First-principles data

Task: estimate the PBEsol ΔSCF on r²SCAN geometries result for the S_C–O_C complex in 4H-SiC (4H polytype, charge +2, on the C site with 4 Si at 1.89 Å, atom: S with 4 Si at 2.17 to 2.46 Å and 1 O at 2.75 Å, part of the defect) (remark: such values missed their lab check, which had only other elements).
Answer: ΔEB(S 2p) relative to S_C (q = +2) -0.49 eV

Task: estimate the DD-RSH-CAM result for Fe_In in ordered In0.25Al0.75P in P-43m, no. 215 (ordered phase of the alloy).
Answer: shortest Fe–P bond length, q = 0 2.41 angstrom, iron displacement from the lattice site in the 0 charge state 0.00 angstrom, shortest Fe–P bond length, q = -1 2.45 angstrom and iron displacement from the lattice site in the -1 charge state 0.00 angstrom

Q: What does r²SCAN ΔSCF on r²SCAN+rVV10 geometries give for a C atom (in a molecule with no bond to the surface; bonded to 2 H, N and C; one of 3 alike) of intact adsorbed NEt3 on clean (111) surface of copper (surface concentration Γ = 1.14 nm⁻²) (remark: not checked against measurements)?
A: The initial-state part of the C 1s shift (relative to C bonded to 2 H, N and C in gaseous NEt3, after adding the adsorbate-free surface's work function) is 1.51 eV.

Q: What does rev-vdW-DF2 give for the reaction Si3H8* → SiH3SiH2* + SiH3* on Ni/Si-terminated NiSi(111) precovered with 1.9 acac per nm² (1.54 nm² cell, acac: acetylacetonate) (remark: this method missed its lab check on clean surfaces' barriers; the surface itself rearranges; only an estimate, as no saddle converged; the clean surface's cell may differ in width)?
A: The transition-state energy relative to that on the clean surface, both referenced to the gas phase is 0.27 eV.

Q: What does r²SCAN-D4//ωB97X-D3(BJ) give for the gas-phase protolysis Ru(C2H5)Cp(CO)2 + CH3CH2OH → Ru(CH3CH2O)Cp(CO)2 + C2H6 (remark: the same calculation in ωB97M-V missed its lab check on activation energies)?
A: The enthalpy of the singlet transition state relative to the separated reactants at 298 K is 173.7 kJ mol⁻¹.

Q: What does ωB97M-V/SMD//B3LYP-D4 give for the first intermediate in the aqueous cleavage of the Si-N bond of Si(OH)F2-NHSiH3 (a cluster model of silicon nitride) by H3PO4 with H3O⁺ (3 further explicit waters, etchant at 1 mol/L, its parts already together, associative path; at this point: adduct)?
A: The Wiberg bond index (WBI) for the Si-N bond to the departing group is 0.75, the net atomic charge of the silicon centre from intrinsic atomic orbitals is 1.93 e and the q_IAO(leaving N) is -1.18 e.

Task: estimate the RPBE//rev-vdW-DF2 result for the reaction Rh(CH2CHCH2)(CO)2* → Rh(CH2CHCH)(CO)2* + H* on Si-terminated MnP-type RhSi(011) (axes b < a < c) precovered with 3.8 N(CH3)2 per nm² (surface cell area 1.58 nm²).
Answer: apparent activation barrier, referenced to the gas-phase reactant 2.79 eV and transition-state energy relative to that on the clean surface, both referenced to the gas phase 2.61 eV

Q: What does r2SCAN meta-GGA give for an In atom (bonded to 5 O; 3.68 Å from the defect) at an O vacancy holding one H (charge +1; as H on metal; the missing O was bonded to 3 Zn; nearest metals Zn at 1.7 Å, Zn at 1.8 Å, Zn at 2.7 Å, Zn at 2.9 Å and Zn at 3.2 Å) in a-InZnO (In:Zn = 1:2) (remark: not checked against measurements; a learned potential made the glass; without the cell's charged background, about 0.2 eV higher per unit of positive charge; with the core hole its sign may differ)?
A: The initial-state In 1s core-level binding energy shift relative to the In average in the defect-free film is -0.27 eV and the initial-state indium 1s core-electron binding energy minus that of the same atom without the defect is -0.20 eV.

Task: estimate the RPBE//rev-vdW-DF2 result for the elementary step Ir(MeNC(Me)NMe)(CO)2* → Ir(CH3NC(CH3)NCH2)(CO)2* + H* on a CO-precovered (5.6 nm⁻²) Ir(111) slab (1.61 nm² cell, Me-amd: N,N'-dimethylacetamidinate) (remark: it binds differently on the clean surface).
Answer: transition-state energy relative to that on the clean surface, both referenced to the gas phase 2.16 eV

Q: What does r²SCAN molecular dynamics give for the recoil ejection of Br from the surface of rearranged form of amorphous Al2O3 with OH, then modified (OH replaced by Br: 0.9 per nm²) (kick along the outward normal to the Br atom, which has 1 Br-Al bond to the surface and lies 0.55 Å below the highest atom, 1.11 nm² cell at 0 K, one trajectory after a recoil of 6.992 eV) (remark: the fragment may still share charge with the slab where its flight was stopped; a learned potential made the glass)?
A: The rise in potential energy 13.3 fs into the simulation is 0.64 eV, the rise in potential energy 26.8 fs into the simulation is 1.55 eV, the rise in potential energy 40.3 fs into the simulation is 2.36 eV, the rise in potential energy 56.8 fs into the simulation is 3.12 eV, the rise in potential energy 73.3 fs into the simulation is 3.64 eV and the rise in potential energy 92.8 fs into the simulation is 4.02 eV.

Task: estimate the HSE06 hybrid DFT result for the Ti_Hf–Ca_Hf complex in m-HfO2 (charge -1, spin 1/2, about C1 symmetry, nucleus: Ti with 6 O at 1.84 to 2.16 Å, part of the defect, 2.78 Å from the atom with the most spin) (remark: transition-metal guests' couplings missed their lab check; this charge is never the stable one).
Answer: ⁴⁷Ti Fermi contact term a_iso 2.16 MHz and A_dip(⁴⁷Ti) (A∥ = A_iso + 2A_dip) 0.09 MHz

Task: estimate the HSE06 hybrid DFT result for the Li_i–Au_Si complex in diamond cubic Si in Fd-3m, no. 227 (charge -1, spin 1/2, about C1 symmetry, nucleus: Si with 4 Si at 2.36 to 2.37 Å, 5.85 Å from the atom with the most spin) (remark: the isotropic part lacks core polarization).
Answer: weakest principal silicon-29 hyperfine coupling -20.0 MHz, middle principal silicon-29 HFC value by magnitude -21.2 MHz and ²⁹Si principal hyperfine coupling constant of largest magnitude -32.1 MHz

Task: estimate the HSE06 on r²SCAN geometries result for an O atom (bonded to 3 In; 2.86 Å from the defect) at interstitial H (charge -1; as H on metal; nearest metals In at 1.8 Å, In at 2.0 Å, In at 3.1 Å, In at 3.2 Å and In at 3.2 Å) in am-In2O3 (remark: such values missed their lab check; a learned potential made the glass; usually not the lowest form at this charge).
Answer: ¹⁷O QCC (C_Q) 5.84 MHz

Task: estimate the optB88-vdW//rev-vdW-DF2 result for the reaction CH3CH2OH* → CH3CHOH* + H* on Ru(0001) precovered with 11.8 F per nm² (1.02 nm² cell) (remark: the same calculation in rev-vdW-DF2 missed its lab check on clean surfaces' barriers; any barrier to entering the layer is left out).
Answer: apparent activation barrier, referenced to the gas-phase reactant 0.27 eV

Task: estimate the DFT-LDA result for (Be, Si) co-doped layered hexagonal GaN with 4.17% Be and 4.17% Si on the cation sites, layers held flat (fully relaxed Ga44Be2Si2N48 supercell, one special quasi-random structure) (remark: the same calculation in HSE06 missed its lab check).
Answer: theoretical electronic band gap (counting any defect levels) 1.76 eV

Q: What does ωB97M-V/C-PCM//B3LYP-D4 give for the aqueous cleavage of the Hf-O bond of HfF3-OHf(OH)3 (a cluster model of HfO2) by H3PO4 (3 further explicit waters, etchant at 1 mol/L, a path on which the metal first binds the new group) (remark: this method missed its lab check; in ωB97M-V/SMD it lies below a neighboring minimum, so is no barrier from that side; includes the metal's uptake of water; the metal may hold too few waters; forms with a further bridge, which can be much lower, were left out)?
A: The Gibbs free energy of the first transition state (Hf-O bond formation) relative to the separated reactants at 25 °C is -146.9 kJ mol⁻¹.